Relaxed structures from a DFT study of a Si vacancy near the interface of Hf0.5Zr0.5O2/SiO2 on Si(001)

They can include metastable forms and reference structures, such as a clean host or a free molecule. Learned potentials proposed many of the starting structures, and made any amorphous part.

A periodic cell (H4Hf17O130Si121Zr16), relaxed in r2SCAN:
288
Lattice="10.8885 0 0 0 10.8885 0 1.0861 -0.355 38.0228" pbc="T T T"
O 2.871 2.699 0.161
O 8.338 8.08 0.22
Si 4.049 3.825 0.306
Si 9.477 9.241 0.283
Si 1.605 1.704 0.427
Si 2.022 7.029 0.391
Si 7.218 6.939 0.516
Si 4.124 9.368 0.469
Si 7.521 1.774 0.589
Si 9.194 3.55 0.637
Si 0.257 8.119 1.576
Si 2.836 0.027 1.657
Si 8.491 -0.012 1.741
Si 5.686 2.753 1.692
Si 3.037 5.433 1.742
Si 8.32 5.353 1.836
Si 5.651 8.158 1.782
Si 0.116 2.727 1.879
Si 4.285 1.348 3.026
Si 9.799 6.762 3.041
Si 1.543 9.499 3.047
Si 1.574 4.121 3.104
Si 7.049 9.537 3.09
Si 9.796 1.26 3.229
Si 6.943 4.07 3.211
Si 4.352 6.767 3.167
Si 5.643 -0.013 4.438
Si 2.94 2.708 4.428
Si 8.416 8.132 4.423
Si 2.927 8.152 4.442
Si 8.362 2.659 4.499
Si 0.228 5.446 4.487
Si 0.264 10.803 4.545
Si 5.658 5.441 4.588
Si 1.613 1.342 5.849
Si 9.74 4.056 5.837
Si 1.587 6.794 5.84
Si 4.299 9.505 5.832
Si 7.004 1.3 5.856
Si 4.277 4.038 5.856
Si 7.064 6.817 5.879
Si 9.746 9.458 5.856
Si 2.961 -0.015 7.226
Si 0.213 2.691 7.205
Si 5.658 2.68 7.201
Si 2.948 5.429 7.198
Si 8.388 5.41 7.234
Si 0.209 8.105 7.217
Si 5.68 8.181 7.244
Si 8.373 10.812 7.218
Si 1.584 4.079 8.547
Si 1.571 9.477 8.546
Si 4.34 1.337 8.601
Si 9.714 1.315 8.565
Si 7.008 4.025 8.582
Si 4.331 6.763 8.579
Si 9.731 6.776 8.611
Si 7.039 9.511 8.684
Si 2.962 2.73 9.896
Si 11.119 5.422 9.918
Si 2.969 8.149 9.904
Si 11.05 10.792 9.894
Si 5.721 0.071 10.047
Si 8.35 2.661 9.963
Si 5.671 5.378 9.973
Si 8.353 8.055 10.063
Si 1.625 1.259 11.106
Si 9.781 4.005 11.226
Si 1.559 6.831 11.255
Si 4.403 9.454 11.263
Si 4.265 4.087 11.358
Si 9.666 9.522 11.375
Si 7.058 6.561 11.472
Si 6.999 1.491 11.56
Si 11.118 2.525 12.426
Si 3.031 0.012 12.47
Si 2.883 5.502 12.641
Si 11.117 8.183 12.646
Si 5.67 8.047 12.7
Si 8.286 -0.055 12.848
Si 8.54 5.144 12.855
Si 5.536 2.932 13.002
Si 1.509 3.956 13.72
Si 1.645 9.629 13.816
Si 9.747 1.396 13.999
Si 9.847 6.743 13.992
Si 4.27 1.245 14.057
Si 4.165 6.861 14.109
O 5.893 4.078 14.212
Si 6.947 9.335 14.24
Si 8.969 3.44 14.931
Si 2.601 2.475 15.128
Si 10.842 4.971 15.102
Si 5.711 5.445 15.14
Si 0.504 0.23 15.223
Si 3.209 8.728 15.303
O 7.132 6.241 15.371
Si 8.145 7.553 15.399
Si 5.072 10.305 15.35
O 1.515 1.407 15.734
O 8.089 2.979 16.275
H 0.725 5.329 16.304
O 3.056 3.346 16.424
O 11.105 10.247 16.585
O 5.234 5.14 16.658
O 2.379 8.598 16.745
H 5.367 10.719 16.753
O 8.645 7.818 16.958
Si 1.164 9.337 17.557
Si 7.939 2.827 17.903
Si 2.637 3.348 17.984
O 10.013 5.848 18.011
O 1.136 3.96 18.167
Si 5.347 4.621 18.171
Si 9.651 7.417 18.182
O 11.044 8.237 18.171
O 6.524 3.523 18.253
O 2.716 1.834 18.527
O 9.355 3.397 18.494
O 7.676 1.385 18.614
O 3.86 4.178 18.671
Si 10.569 4.479 18.695
O 1.853 10.222 18.725
O 5.884 5.706 19.259
Si 2.05 0.744 19.506
O 8.913 7.699 19.625
O 6.686 10.126 19.849
O 0.582 1.338 19.881
Si 7.564 0.611 20.056
O 10.772 4.801 20.25
O 9.134 0.299 20.396
O 2.93 0.577 20.845
Si 6.386 5.292 20.76
Si 10.384 1.078 21.024
O 7.845 4.649 21
Si 9.199 8.041 21.193
Hf 6.032 8.875 21.215
O 7.039 1.321 21.424
O 5.323 4.232 21.417
O 6.387 6.752 21.488
O 10.414 8.983 21.465
O 3.294 5.806 21.654
Zr 9.707 4.514 21.828
O 10.036 2.461 21.86
O 4.195 8.289 21.904
O 7.873 8.676 22.003
O 2.881 3.19 22.124
O 9.347 6.669 22.1
O 1.591 7.731 22.117
Si 3.923 4.408 22.177
O 11.013 0.315 22.316
Si 3.058 7.229 22.366
O 5.452 10.331 22.486
Hf 3.148 1.093 22.738
O 11.313 4.849 23.143
Zr 0.703 9.259 23.07
Zr 7.589 6.71 23.347
O 2.59 10.016 23.251
Hf 6.612 0.946 23.378
O 4.914 1.984 23.499
O 1.596 1.871 23.695
O 3.864 4.622 23.842
O 6.477 5.066 23.817
Hf 10.447 1.587 23.932
O 8.419 2.025 23.918
O 8.87 4.92 23.933
O 3.364 7.232 24.037
O 5.894 7.664 24.095
Zr 4.474 9.258 24.084
Hf 1.862 3.877 24.165
O 10.648 -0.209 24.748
Zr 10.446 6.072 24.745
O 11.499 7.875 24.655
O 8.746 7.511 24.812
O 6.285 10.246 24.795
O 3.728 0.38 25.037
Zr 7.521 3.659 25.03
Hf 5.045 5.968 24.996
O 11.004 3.111 25.256
O 6.594 1.74 25.467
O 1.412 5.518 25.466
Zr 4.557 2.241 25.697
O 2.714 3.054 25.897
O 5.594 4.069 25.941
Hf 2.171 7.364 26.015
O 3.729 8.816 26.007
O 6.728 6.307 26.336
O 3.782 6.09 26.529
O 8.65 9.782 26.532
O 9.806 6.033 26.631
Zr 6.854 -0.199 26.698
Hf 8.319 7.621 26.814
Hf 10.554 10.475 26.796
O 1.483 0.823 26.879
O 8.006 3.776 26.934
O 1.288 9.154 26.883
Zr 3.051 10.51 26.915
O 9.951 1.502 27.069
Hf 0.941 2.761 27.16
O 4.736 0.925 27.333
O 6.521 8.864 27.567
Zr 6.511 4.96 27.922
O 1.899 6.905 28.059
O 9.97 7.955 28.083
O 7.291 1.173 28.16
O 10.402 3.951 28.229
O 2.255 3.794 28.35
Hf 8.892 2.531 28.422
O 4.917 3.698 28.482
Zr 3.368 5.509 28.528
O 8.041 6.203 28.587
Hf 9.974 5.89 28.797
O 5.223 6.454 28.88
O 2.802 9.731 28.905
O 10.634 10.366 28.894
Zr 0.84 8.541 29.022
Zr 5.624 1.902 29.23
O 0.919 1.901 29.404
O 7.31 3.485 29.445
Hf 5.786 8.388 29.417
O 5.421 10.517 29.693
O 3.736 1.528 29.914
Hf 2.366 2.99 30.245
O 11.088 6.956 30.174
O 9.255 1.883 30.313
O 2.909 5.126 30.419
O 7.386 8.243 30.422
Zr 10.899 0.514 30.636
Hf 3.612 10.389 30.564
O 9.565 4.684 30.796
O 4.437 8.509 30.944
O 0.933 9.386 30.946
O 5.858 2.523 31.307
Zr 7.933 3.265 31.465
O 1.989 0.886 31.659
O 1.068 3.704 31.709
Si 10.595 4.524 32.023
Si 7.726 8.44 31.99
O 3.523 3.393 32.118
O 7.097 4.969 32.153
O 9.191 7.884 32.246
Hf 11.182 7.89 32.208
O 2.416 7.24 32.319
O 9.903 0.134 32.363
O 7.485 9.988 32.371
Zr 2.537 5.2 32.538
Si 4.85 2.619 32.587
O 7.823 1.734 32.714
O 11.241 5.841 32.689
O 6.532 7.627 32.829
O 3.227 9.861 32.755
Si 8.427 0.271 33.005
O 4.285 1.139 32.971
O 4.756 5.98 33.025
Hf 4.078 7.983 33.014
Si 2.771 0.5 33.056
O 9.795 3.613 33.144
Si 6.404 5.978 33.175
O 5.445 3.337 33.93
O 11.2 8.725 34.011
O 1.947 0.797 34.38
O 2.461 5.232 34.501
O 8.275 0.081 34.627
O 7.205 5.864 34.594
Si 10.008 3.452 34.804
O 3.437 7.649 34.882
O 11.531 2.894 35.161
O 8.816 2.519 35.333
O 9.274 7.474 35.339
O 3.503 2.549 35.421
O 9.656 4.923 35.366
Si 1.976 1.957 35.527
Si 5.13 2.808 35.461
Si 2.473 6.489 35.525
Si 10.77 8.149 35.45
Si 7.834 1.257 35.646
O 6.222 1.586 35.598
Si 8.503 6.067 35.567
O 11.85 7 35.815
O 5.455 3.796 36.723
O 10.818 9.217 36.708
O 1.888 1.259 36.991
O 2.902 5.914 36.986
O 8.174 0.801 37.15
O 7.888 5.985 37.071
H 10.758 3.619 37.327
H 5.866 9.594 37.289
O 4.128 7.883 38.001

A periodic cell (H4Hf17O130Si121Zr16, charge -1, net moment 1 μB), relaxed in r2SCAN:
288
Lattice="10.8885 0 0 0 10.8885 0 1.0861 -0.355 38.0228" pbc="T T T"
O 2.873 2.708 0.153
O 8.337 8.093 0.21
Si 4.05 3.835 0.305
Si 9.479 9.251 0.281
Si 1.608 1.713 0.428
Si 2.024 7.039 0.392
Si 7.219 6.951 0.514
Si 4.126 9.376 0.471
Si 7.521 1.782 0.592
Si 9.195 3.558 0.637
Si 0.259 8.129 1.575
Si 2.838 0.037 1.658
Si 8.493 -0.003 1.741
Si 5.687 2.764 1.692
Si 3.039 5.443 1.742
Si 8.322 5.365 1.831
Si 5.653 8.167 1.783
Si 0.119 2.737 1.879
Si 4.287 1.359 3.027
Si 9.801 6.773 3.041
Si 1.544 9.51 3.048
Si 1.576 4.131 3.106
Si 7.051 9.547 3.092
Si 9.798 1.271 3.229
Si 6.945 4.085 3.208
Si 4.353 6.777 3.169
Si 5.645 -0.001 4.439
Si 2.941 2.718 4.431
Si 8.418 8.141 4.425
Si 2.927 8.163 4.442
Si 8.364 2.676 4.495
Si 0.229 5.457 4.488
Si 0.264 10.814 4.547
Si 5.661 5.452 4.59
Si 9.741 4.067 5.839
Si 1.587 6.806 5.842
Si 4.3 9.516 5.834
Si 7.005 1.322 5.851
Si 1.615 1.351 5.853
Si 4.279 4.049 5.858
Si 7.065 6.828 5.883
Si 9.746 9.469 5.858
Si 8.372 -0.055 7.208
Si 2.962 -0.007 7.23
Si 0.215 2.7 7.208
Si 5.659 2.692 7.203
Si 2.949 5.441 7.198
Si 8.389 5.418 7.237
Si 0.208 8.115 7.22
Si 5.682 8.194 7.245
Si 1.586 4.089 8.549
Si 4.344 1.346 8.605
Si 9.717 1.322 8.566
Si 7.009 4.034 8.589
Si 4.335 6.771 8.58
Si 9.731 6.786 8.614
Si 1.573 9.483 8.55
Si 7.047 9.533 8.67
Si 11.051 -0.091 9.896
Si 2.967 2.74 9.9
Si 11.115 5.422 9.922
Si 2.971 8.153 9.906
Si 5.726 0.079 10.048
Si 8.353 2.668 9.963
Si 5.677 5.396 9.976
Si 8.346 8.082 10.041
Si 1.619 1.273 11.108
Si 9.773 4.013 11.233
Si 1.561 6.83 11.256
Si 4.399 9.464 11.264
Si 4.279 4.092 11.361
Si 9.671 9.519 11.376
Si 7.067 6.6 11.455
Si 7.009 1.497 11.566
Si 11.109 2.532 12.426
Si 3.023 0.016 12.464
Si 2.885 5.496 12.642
Si 11.11 8.167 12.649
Si 5.668 8.057 12.689
Si 8.295 -0.062 12.85
Si 8.493 5.133 12.841
Si 5.546 2.93 13.002
Si 1.505 3.95 13.723
Si 1.662 9.602 13.81
Si 4.271 1.243 14.046
Si 9.77 1.372 14.005
Si 9.828 6.714 13.973
Si 4.179 6.854 14.101
O 5.886 4.053 14.239
Si 6.95 9.327 14.236
Si 8.982 3.397 14.935
Si 2.602 2.463 15.118
Si 10.83 4.949 15.098
Si 5.714 5.436 15.14
Si 0.525 0.2 15.214
Si 3.228 8.714 15.296
Si 5.075 10.299 15.333
O 7.131 6.234 15.384
Si 8.147 7.544 15.387
O 1.536 1.378 15.729
O 8.098 2.941 16.285
H 0.719 5.342 16.289
O 3.055 3.33 16.421
O 11.117 10.233 16.587
O 5.228 5.141 16.663
O 2.394 8.587 16.743
H 5.37 10.721 16.734
O 8.657 7.811 16.949
Si 1.177 9.321 17.552
Si 7.942 2.812 17.905
Si 2.637 3.332 17.978
O 10.013 5.836 18.016
O 1.137 3.945 18.172
Si 5.346 4.609 18.168
Si 9.658 7.408 18.172
O 11.056 8.22 18.17
O 6.528 3.517 18.251
O 2.716 1.82 18.53
O 9.354 3.385 18.507
O 7.672 1.375 18.623
O 3.861 4.16 18.671
Si 10.57 4.467 18.694
O 1.86 10.204 18.732
O 5.878 5.69 19.266
Si 2.054 0.729 19.508
O 8.918 7.691 19.619
O 0.585 1.321 19.883
O 6.686 10.112 19.851
Si 7.565 0.596 20.058
O 10.773 4.79 20.252
O 9.135 0.284 20.396
Si 6.382 5.277 20.763
O 2.93 0.571 20.852
Si 10.384 1.065 21.023
O 7.842 4.637 21.008
Si 9.2 8.027 21.188
Hf 6.029 8.86 21.214
O 7.046 1.308 21.426
O 5.321 4.217 21.426
O 6.383 6.736 21.492
O 10.414 8.97 21.466
O 3.295 5.792 21.67
Zr 9.707 4.503 21.826
O 10.036 2.449 21.858
O 4.189 8.278 21.902
O 7.873 8.659 21.998
O 2.877 3.182 22.137
O 9.346 6.657 22.098
O 1.588 7.716 22.122
Si 3.925 4.395 22.191
O 11.007 0.304 22.32
Si 3.056 7.219 22.372
O 5.461 10.314 22.482
Hf 3.151 1.084 22.75
O 11.309 4.839 23.145
Zr 0.7 9.249 23.071
O 2.584 10.004 23.247
Zr 7.586 6.699 23.345
Hf 6.617 0.933 23.378
O 4.929 1.981 23.482
O 1.591 1.861 23.701
O 6.471 5.058 23.826
Hf 10.443 1.58 23.931
O 8.419 2.021 23.918
O 3.868 4.605 23.858
O 8.865 4.914 23.936
O 3.361 7.224 24.042
O 5.893 7.655 24.092
Zr 4.47 9.255 24.086
Hf 1.858 3.867 24.169
Zr 10.443 6.066 24.743
O 11.494 7.871 24.657
O 10.642 -0.215 24.751
O 8.741 7.509 24.81
O 6.285 10.237 24.796
O 3.732 0.374 25.012
Zr 7.513 3.649 25.032
Hf 5.045 5.966 25.005
O 10.995 3.109 25.256
O 6.593 1.735 25.466
O 1.408 5.517 25.466
Zr 4.541 2.239 25.674
O 2.696 3.058 25.911
O 5.594 4.074 25.964
Hf 2.166 7.365 26.018
O 3.728 8.81 26.01
O 6.721 6.318 26.341
O 3.775 6.089 26.535
O 8.64 9.786 26.536
O 9.803 6.038 26.631
Zr 6.829 -0.192 26.701
Hf 8.313 7.63 26.81
Hf 10.545 10.473 26.797
O 1.474 0.824 26.884
O 8.007 3.779 26.934
O 1.281 9.155 26.883
Zr 3.054 10.521 26.904
O 9.948 1.503 27.072
Hf 0.937 2.762 27.158
O 4.76 0.909 27.33
O 6.519 8.862 27.572
Zr 6.506 4.96 27.921
O 1.89 6.904 28.062
O 9.967 7.962 28.079
O 7.298 1.175 28.164
O 10.399 3.956 28.23
Hf 8.89 2.534 28.419
O 2.245 3.8 28.357
O 4.902 3.723 28.511
Zr 3.369 5.509 28.531
O 8.039 6.207 28.587
Hf 9.972 5.896 28.789
O 5.22 6.461 28.883
O 2.798 9.729 28.901
O 10.63 10.369 28.899
Zr 0.84 8.545 29.018
Zr 5.618 1.901 29.211
O 0.914 1.904 29.411
O 7.306 3.488 29.442
Hf 5.785 8.39 29.416
O 5.419 10.517 29.699
O 3.729 1.526 29.903
Hf 2.366 2.993 30.243
O 11.081 6.963 30.174
O 9.252 1.887 30.315
O 2.899 5.135 30.425
O 7.387 8.248 30.424
Zr 10.897 0.518 30.635
Hf 3.606 10.39 30.557
O 9.563 4.685 30.797
O 4.432 8.508 30.945
O 0.937 9.389 30.947
O 5.856 2.523 31.302
Zr 7.928 3.265 31.457
O 1.991 0.888 31.659
O 1.067 3.703 31.712
Si 10.593 4.524 32.022
Si 7.726 8.444 31.99
O 3.524 3.396 32.116
O 7.096 4.973 32.15
O 9.19 7.889 32.249
Hf 11.181 7.893 32.202
O 2.413 7.242 32.321
O 9.902 0.138 32.366
O 7.483 9.992 32.373
Zr 2.533 5.201 32.536
Si 4.852 2.623 32.583
O 7.821 1.739 32.716
O 11.239 5.842 32.686
O 6.532 7.631 32.83
O 3.229 9.865 32.757
Si 8.425 0.276 33.005
O 4.286 1.144 32.974
O 4.757 5.984 33.025
Hf 4.077 7.986 33.01
Si 2.773 0.503 33.055
O 9.795 3.618 33.147
Si 6.405 5.981 33.173
O 5.446 3.342 33.927
O 11.202 8.73 34.007
O 1.949 0.801 34.38
O 2.462 5.238 34.502
O 8.274 0.086 34.628
O 7.209 5.867 34.59
Si 10.01 3.457 34.805
O 3.439 7.655 34.88
O 11.534 2.899 35.157
O 8.819 2.522 35.334
O 9.277 7.479 35.334
O 3.505 2.556 35.417
O 9.657 4.927 35.369
Si 10.773 8.155 35.447
Si 1.978 1.962 35.526
Si 5.131 2.816 35.458
Si 2.475 6.496 35.524
Si 7.835 1.263 35.647
O 6.224 1.593 35.595
Si 8.505 6.074 35.566
O 11.851 7.007 35.812
O 5.456 3.804 36.719
O 10.821 9.225 36.703
O 1.891 1.266 36.99
O 2.904 5.922 36.986
O 7.887 5.997 37.068
O 8.174 0.807 37.151
H 10.757 3.621 37.324
H 5.868 9.601 37.289
O 4.131 7.891 37.997

A periodic cell (H4Hf17O130Si121Zr16), relaxed in r2SCAN:
288
Lattice="10.8885 0 0 0 10.8885 0 1.0861 -0.355 38.0228" pbc="T T T"
O 2.833 2.722 0.132
O 8.295 8.104 0.189
Si 4.012 3.847 0.28
Si 9.439 9.259 0.256
Si 1.572 1.722 0.402
Si 1.984 7.038 0.372
Si 4.082 9.378 0.409
Si 7.18 6.959 0.485
Si 7.489 1.787 0.56
Si 9.158 3.564 0.591
Si 0.216 8.133 1.532
Si 2.801 0.04 1.601
Si 5.651 2.768 1.641
Si 8.458 0.007 1.706
Si 3.004 5.45 1.715
Si 5.608 8.179 1.73
Si 0.076 2.748 1.838
Si 8.28 5.368 1.784
Si 4.247 1.366 2.961
Si 9.754 6.776 2.98
Si 1.503 9.517 2.986
Si 7.007 9.557 3.034
Si 1.531 4.141 3.058
Si 4.318 6.79 3.121
Si 9.758 1.28 3.184
Si 6.9 4.087 3.152
Si 5.598 0.01 4.367
Si 2.9 2.721 4.361
Si 8.319 2.686 4.434
Si 0.175 5.469 4.423
Si 8.373 8.144 4.353
Si 2.881 8.172 4.375
Si 5.614 5.449 4.528
Si 0.227 10.818 4.483
Si 4.252 9.531 5.748
Si 6.948 1.339 5.771
Si 1.583 1.352 5.773
Si 4.214 4.061 5.793
Si 9.699 4.074 5.769
Si 1.526 6.824 5.761
Si 7.026 6.821 5.796
Si 9.704 9.47 5.779
Si 8.327 -0.042 7.096
Si 5.594 2.7 7.126
Si 11.077 2.704 7.113
Si 2.856 5.451 7.115
Si 5.621 8.179 7.121
Si 2.916 -0.006 7.154
Si 8.356 5.433 7.159
Si 11.063 8.137 7.154
Si 9.702 1.314 8.437
Si 4.275 1.351 8.525
Si 1.523 4.089 8.488
Si 6.947 4.062 8.476
Si 4.222 6.813 8.455
Si 9.715 6.791 8.535
Si 1.536 9.502 8.501
Si 6.987 9.522 8.501
Si 11.024 -0.056 9.834
Si 2.907 2.749 9.838
Si 8.323 2.655 9.773
Si 5.549 5.437 9.797
Si 5.647 -0.01 9.876
Si 11.07 5.43 9.886
Si 2.907 8.164 9.879
Si 8.338 8.159 9.877
Si 1.527 1.337 11.093
Si 9.643 4.014 11.129
Si 6.903 6.776 11.148
Si 7.01 1.353 11.239
Si 4.32 9.504 11.241
Si 4.252 4.111 11.252
Si 1.549 6.798 11.255
Si 9.664 9.524 11.29
Si 2.967 0.098 12.447
Si 11.001 2.62 12.427
Si 8.118 5.254 12.406
Si 5.821 2.904 12.529
Si 5.678 8.121 12.646
Si 11.011 8.102 12.603
Si 8.303 0 12.708
Si 2.911 5.479 12.67
Si 1.391 4.026 13.752
Si 1.595 9.583 13.761
Si 4.359 1.449 13.904
Si 9.52 6.659 13.853
Si 9.61 1.497 13.991
Si 4.386 6.745 14.096
Si 6.992 9.484 14.136
Si 10.531 4.93 15.026
Si 2.617 2.562 15.064
Si 0.494 0.245 15.187
Si 8.599 3.411 15.24
O 7.205 4.362 15.17
Si 3.289 8.726 15.204
Si 5.074 10.436 15.188
Si 6.112 5.588 15.451
Si 8.229 7.852 15.465
O 1.617 1.368 15.574
O 7 6.87 15.894
H 11.184 5.467 16.231
O 3.022 3.375 16.418
H 5.354 -0.076 16.606
O 8.343 2.504 16.579
O 11.213 10.305 16.601
O 2.505 8.674 16.68
O 5.23 5.243 16.764
O 8.987 8.114 16.913
Si 1.314 9.398 17.54
Si 2.614 3.409 17.98
Si 7.987 2.788 18.131
O 10.039 5.968 18.101
O 6.548 3.521 18.195
O 1.12 4.056 18.155
Si 5.364 4.617 18.235
Si 9.81 7.569 18.214
O 11.258 8.287 18.241
O 2.666 1.91 18.555
O 9.333 3.537 18.681
O 3.862 4.189 18.688
O 2.022 10.271 18.704
Si 10.589 4.591 18.77
O 7.681 1.43 18.919
O 5.922 5.651 19.351
Si 2.087 0.775 19.53
O 9.015 7.851 19.633
O 0.57 1.255 19.893
O 6.687 10.115 19.988
Si 7.584 0.565 20.273
O 10.86 4.875 20.325
O 9.151 0.229 20.581
O 2.957 0.631 20.879
Si 6.409 5.252 20.852
Si 10.432 1.041 21.098
O 7.864 4.607 21.093
Si 9.227 8.064 21.235
Hf 6.028 8.845 21.324
O 5.332 4.194 21.489
O 7.066 1.294 21.614
O 6.402 6.724 21.552
O 10.43 8.995 21.591
O 3.31 5.79 21.712
O 10.085 2.444 21.909
Zr 9.757 4.509 21.867
O 4.182 8.273 21.943
O 9.354 6.656 22.088
O 7.892 8.654 22.064
O 2.882 3.18 22.194
Si 3.932 4.392 22.239
O 1.589 7.704 22.202
O 11.124 0.325 22.381
Si 3.06 7.21 22.425
O 5.446 10.316 22.589
Hf 3.167 1.08 22.793
O 11.342 4.839 23.201
Zr 0.729 9.253 23.161
O 2.623 10.004 23.309
Zr 7.63 6.697 23.383
Hf 6.616 0.909 23.526
O 4.918 1.972 23.591
O 1.639 1.858 23.794
O 3.882 4.614 23.901
O 6.505 5.057 23.859
Hf 10.478 1.581 23.987
O 8.451 2.01 24.006
O 8.902 4.917 23.966
O 3.382 7.222 24.097
O 5.915 7.657 24.114
Hf 1.888 3.864 24.229
Zr 4.477 9.242 24.164
O 11.521 7.857 24.735
O 10.653 -0.227 24.791
Zr 10.474 6.053 24.806
O 8.778 7.501 24.852
O 6.293 10.203 24.898
Hf 5.073 5.962 25.032
O 3.748 0.357 25.116
Zr 7.551 3.65 25.065
O 11.016 3.11 25.307
O 1.435 5.5 25.534
O 6.613 1.721 25.552
Zr 4.57 2.239 25.771
O 2.733 3.046 25.967
O 5.623 4.06 25.974
Hf 2.195 7.346 26.076
O 3.748 8.795 26.087
O 6.746 6.3 26.366
O 3.811 6.068 26.573
O 8.658 9.769 26.587
O 9.812 6.01 26.678
Zr 6.859 -0.224 26.788
Hf 10.561 10.462 26.841
O 1.486 0.809 26.915
Hf 8.332 7.609 26.853
O 1.3 9.144 26.935
O 8.028 3.768 26.971
Zr 3.056 10.5 26.971
O 9.956 1.49 27.107
Hf 0.948 2.746 27.21
O 4.751 0.909 27.397
O 6.539 8.824 27.616
Zr 6.52 4.945 27.945
O 1.927 6.897 28.113
O 9.982 7.937 28.119
O 7.311 1.155 28.229
O 10.413 3.939 28.272
O 2.256 3.779 28.397
Hf 8.903 2.522 28.459
O 4.92 3.672 28.485
Zr 3.381 5.483 28.563
O 8.042 6.194 28.617
Hf 9.972 5.873 28.838
O 5.235 6.42 28.923
O 10.628 10.352 28.931
O 2.794 9.724 28.96
Zr 0.845 8.527 29.062
Zr 5.628 1.895 29.259
O 0.916 1.879 29.424
O 7.309 3.477 29.47
Hf 5.789 8.35 29.453
O 5.435 10.488 29.719
O 3.742 1.513 29.947
O 11.095 6.935 30.207
Hf 2.36 2.963 30.279
O 9.262 1.888 30.354
O 7.393 8.207 30.448
O 2.929 5.098 30.456
Hf 3.636 10.377 30.597
Zr 10.894 0.499 30.669
O 9.548 4.691 30.806
O 4.435 8.485 30.972
O 0.905 9.372 30.983
O 5.84 2.529 31.322
Zr 7.921 3.259 31.487
O 1.982 0.873 31.674
O 1.044 3.694 31.717
Si 10.575 4.518 32.031
Si 7.714 8.418 32.016
O 7.076 4.97 32.144
O 3.488 3.361 32.159
Hf 11.166 7.872 32.228
O 2.398 7.224 32.334
O 9.175 7.86 32.286
O 9.883 0.125 32.387
O 7.467 9.97 32.374
Si 4.833 2.605 32.6
Zr 2.515 5.185 32.552
O 7.789 1.717 32.722
O 11.222 5.822 32.716
O 6.507 7.617 32.848
O 3.218 9.845 32.773
Si 8.4 0.257 33.011
O 4.284 1.115 32.979
O 4.733 5.962 33.036
Hf 4.061 7.965 33.033
Si 2.764 0.484 33.069
O 9.756 3.603 33.137
Si 6.38 5.964 33.176
O 5.435 3.334 33.93
O 11.195 8.73 34.016
O 1.928 0.785 34.382
O 2.434 5.218 34.514
O 8.236 0.065 34.63
O 7.188 5.842 34.586
Si 9.976 3.443 34.797
O 3.413 7.635 34.896
O 11.502 2.888 35.135
O 8.783 2.51 35.326
O 9.255 7.47 35.322
O 3.476 2.552 35.404
O 9.635 4.915 35.358
Si 10.748 8.15 35.444
Si 1.948 1.961 35.511
Si 5.102 2.812 35.455
Si 2.441 6.478 35.529
Si 7.797 1.25 35.637
O 6.186 1.585 35.603
Si 8.484 6.063 35.551
O 11.821 6.999 35.821
O 5.423 3.817 36.7
O 10.787 9.234 36.685
O 1.85 1.269 36.974
O 2.864 5.892 36.987
O 7.856 5.992 37.047
O 8.143 0.785 37.135
H 5.817 9.594 37.22
H 10.728 3.631 37.284
O 4.082 7.891 37.96
